Computed values

## Ag₄Au (I4/m, no. 87)
GGA-PBEsol results
ΔH_f: -0.03 eV per atom

## SSeSn (P6₃mc, no. 186)
r2SCAN+rVV10 results
cell parameter a: 3.745 Å
cell length c: 12.24 Å
ρ: 5.132 g/cm³
mean nearest-neighbour (NN) spacing: 2.631 Å